{"compound": "AsCuGeTe", "space_group": "R3m", "system": "C at an interstitial site (Cᵢ)", "method": "r²SCAN+rVV10", "remark": "with the framework broken", "C–host binding energy for a single guest atom [eV]": -3.01}
{"compound": "Ti4GaN2", "space_group": "Cmcm", "system": "interstitial C", "method": "DFT (r2SCAN)", "C–host binding energy for a single guest atom [eV]": -1.30, "excess volume of the cell with one added C atom over the pristine cell [Å³]": 6.8, "change in total magnetization of the cell upon insertion of one C atom [Bohr magnetons]": 0.00}
{"compound": "MgHg2Te3", "space_group": "Cc", "system": "interstitial C", "method": "r²SCAN+rVV10", "C–host binding energy for a single guest atom [eV]": -4.90, "excess volume of the cell with one added C atom over the pristine cell [Å³]": 12.0, "change in total magnetization of the cell upon insertion of one C atom [Bohr magnetons]": 2}
{"compound": "La₄Pd₃Sn", "space_group": "Pmm2", "system": "C at an interstitial site (Cᵢ)", "method": "DFT (r2SCAN)", "C–host binding energy for a single guest atom [eV]": -0.71, "excess volume of the cell with one added C atom over the pristine cell [Å³]": 3.0, "change in total magnetization of the cell upon insertion of one C atom [Bohr magnetons]": 0.00}